Calculated properties

TlGeCl2F (P2_1/m, No. 11); r2SCAN+rVV10; conduction-band effective mass along b 0.37 m₀; electron effective mass in a direction tilted 7 degrees from the c axis 0.71 m₀; electron effective mass m* along a direction tilted 7° from the reciprocal axis a* 2.2 m₀
SrMg4Ir2 (P4_2/mnm, No. 136); DFT (r2SCAN); average Bader volume of Sr 19.0 Å3; average Bader volume of Mg 7.5 Å3; average Bader volume of Ir 48.0 Å3